bare amorphous InGaZnO4, surface Ga atom (bonded to 4 O, and to Cl of the adsorbate; 1.8 Å below the adsorbate-free surface's top heavy atom) beside intact adsorbed SiHCl3, coverage 0.86 per nm²; HSE06 ΔSCF on r²SCAN+rVV10 geometries (remark: its lab check passed, but had no case like this; one small patch, and a learned potential made the glass; partly dissociated, with a bond stretched by over 18%; its calibration, in a metal, may not carry over; at best metastable, as a reacted form is lower); Ga 2p3/2 XPS binding energy referred to the vacuum level of the surface before adsorption and calibrated to a single measured peak: 1123.25 eV